DFT results

Formula  Symmetry  Case  Method  Remark  Result
Fr2NiF6  Fm-3m  +1.5% biaxial strain in the (001) plane, other dimensions held  BEEF-vdW  -  mh* (harmonic average over directions) 4.355 m0
CsAu2Br3  Cmcm  -  rSCAN  -  mh* (harmonic average over directions) 0.930 m0
CH3I  P2_1/c  -  SOGGA11  -  mh* (harmonic average over directions) 2.390 m0
Mg2CdZnO4  P3m1  biaxially strained by +1.2% in the (0001) plane  rSCAN  -  mh* (harmonic average over directions) 1.088 m0
C8H7BrO2  P-1  at 2 GPa  rVV10  doubtful: the cell isn't fully relaxed  mh* (harmonic average over directions) 2.238 m0
Ag3CuS2  I4_1/a  biaxially strained by +1.6% in the (001) plane  r2SCAN  doubtful  mh* (harmonic average over directions) 0.715 m0
scheelite strontium tungstate  -  uniaxially strained by -1.5% along [110]  mBJ  doubtful  mh* (harmonic average over directions) 3.040 m0
Bi2Si3O9  P6_3/m  uniaxially strained by -2.4% along [1-100]  PBEsol  -  mh* (harmonic average over directions) 1.907 m0; strain-induced change in total energy 3.265 meV atom⁻¹; uniaxial stress (tension positive) -2.938 GPa
Cs2NiBrCl5  I4mm  biaxially strained by +1.2% in the (001) plane  HSE06  doubtful  mh* (harmonic average over directions) 1.888 m0
LiCd2InTe4  I-42m  -  PBEsol+D3(BJ)  -  mh* (harmonic average over directions) 0.253 m0
LuInO3  R3c  on the lattice of LuBiO3  HSE06  doubtful  mh* (harmonic average over directions) 0.793 m0
TiGe2O6  P-31m  lattice fixed to that of ZrGe2O6  TASK  doubtful  mh* (harmonic average over directions) 1.628 m0
ScPb2TaO6  P4/mmm  at 16 GPa  r2SCAN  doubtful  mh* (harmonic average over directions) 0.470 m0
Cd5OSe4  I-4m2  -  mTASK  -  mh* (harmonic average over directions) 0.397 m0
SnZnO2  P2_1/m  -  r2SCAN+rVV10  -  mh* (harmonic average over directions) 1.448 m0
K2TiWN4  I-4  -  r2SCAN  -  mh* (harmonic average over directions) 0.896 m0; Hill shear modulus 28.04 GPa; E_Hill 73.05 GPa; C11 123.4 GPa; C12 26.18 GPa
Sc3SbIn2F14  Imm2  at 10 GPa  PBEsol  doubtful  mh* (harmonic average over directions) 3.553 m0
HfCSi2O8  P3  -  rSCAN  -  mh* (harmonic average over directions) 2.522 m0
Sc2VPO8  I-4m2  at 6 GPa  LAK  -  mh* (harmonic average over directions) 5.003 m0
Au2CdSiS4  Pmn2_1  -  PBEsol  doubtful  mh* (harmonic average over directions) 0.663 m0
C4H6N2O4  P-1  under 1 GPa pressure  LDA  doubtful  mh* (harmonic average over directions) 3.204 m0
krypton (Kr)  Fm-3m  -  rVV10  doubtful  mh* (harmonic average over directions) 1.605 m0
C6F4I2  P21/c  +1% biaxial strain in the (001) plane  r2SCAN+rVV10+SOC  -  mh* (harmonic average over directions) 1.869 m0
dry ice (carbon dioxide)  -  under 1 GPa pressure  r2SCAN+D3(BJ)  doubtful  mh* (harmonic average over directions) 3.973 m0